Computed values

| Crystal | Symmetry | Case | Functional | Remark | Result |
|---|---|---|---|---|---|
| Cu₂HgGeSe₂Te₂ | C2, monoclinic | substitutional arsenic impurity at the tellurium site, 1 of 8 replaced | GGA-PBEsol | - | electronic density of states near the Fermi level (within about 0.4 eV) 0.276 states/eV per atom |
| Mg₃Cd₃STe₅ | P3m1, trigonal | neutral missing cadmium atom (next to 3 S and 1 Te), 48-atom simulation cell, with respect to the elemental phases | SevenNet-l3i5 (machine-learned potential) | - | E_f 1.79 eV |
| Cd4TeSe2S | Pm | - | r²SCAN | - | atomic volume 29.5 Å^3/atom |
| Cr₄AuGeC₂ | P-6m2, hexagonal | - | r²SCAN | doubtful: it includes the strain energy of another functional's geometry | formation energy from the elements 0.13 eV/atom |
| CsAgTeCl₆ | P312, trigonal | (11-20) facet, 10.4 Å slab | GGA-PBEsol | - | surface energy γ 0.18 J m-2 |
| BaPdGa | P2₁3, cubic | (001) facet, 10.2 Å slab | HSE12 | - | calculated electronic band gap 0.00 eV |
| MgZn₇O₈ | R3m, rhombohedral | substitutional nickel impurity at the zinc site (site 4 of 7), 1 of 21 replaced | HSE | - | calculated largest energy gap near the Fermi level 1.971 eV; calculated gap between the highest occupied and lowest unoccupied levels 1.971 eV; total spin moment ms of the cell 2 Bohr magnetons; maximum spin magnetic moment on a single atom 1.736 Bohr magnetons |
| TiSe | P-6m2 | S substituting for Se, 1 in 18 | r²SCAN+D3(BJ)-ATM | - | substitution energy -0.73 eV |